Calculated properties

Nb4SiC2 (P63/mmc) / DFT-r2SCAN / volume: 14 Å³ per atom
Al7 Cu1 La2 (I4/mmm) / DFT-r2SCAN / density: 4.32 g/cm³ / energy above competing phases: -7 meV/atom / cohesive energy: 4.15 eV/atom / states at Fermi level: 0.27 per eV per atom
Ba2 Ca1 O6 Se1 (Fm-3m) / DFT-r2SCAN / density: 5.89 g/cm³ / energy above competing phases: -58 meV/atom / cohesive energy: 4.95 eV/atom
Ir1 La5 Se4 (110) (I4/m) / DFT-r2SCAN / work function: 2.6 eV